First-principles data

- ordered Cs0.5Li0.5Br0.25Cl0.75 (P-4m2): revPBE+D3(BJ) (remark: doubtful: the cell and its end members may not have kept one structure) excess enthalpy over a mechanical mixture of P4/nmm CsLiBr2 and P4/nmm CsLiCl2 7.153 meV atom⁻¹